Simulation summary

bare Ru(0001) surface, reaction HfCp(NMe2)3 → C11H22HfN3* + H* (by C-H scission; HfCp(NMe2)3 = (cyclopentadienyl)tris(dimethylamido)hafnium) at a full inhibitor layer of 1-octanethiol (bound by OctSH → C8H17S* + ½ H2; 5.7 per nm²), less one molecule per cell,, 1.57 nm² cell, gas at 10 Pa by transition-state theory on optB88-vdW//r2SCAN+rVV10 (remark: not checked against measurements; from a constrained structure, not a true saddle; the inhibitors move aside, over an unknown barrier; the reference layer relaxed to a lower form; with estimated vibrations) → Arrhenius Ea of the reaction from the adsorbed state at 250 °C 3.97 eV, log10 of the forward rate constant from the adsorbed state (s⁻¹) at 250 °C -29.9, log10 of the reactive uptake coefficient at 250 °C -42.3